First-principles data

According to SevenNet-0 (machine-learned potential), BaCaOSe (P6₃mc) (constrained to the BaCaOS lattice) (remark: without LO-TO splitting) has an ω_max(Γ) of 584 cm^-1.

According to DFT-r2SCAN, MgTiRhTl (F-43m) (remark: without LO-TO splitting) has an ω_max(Γ) of 297 cm^-1.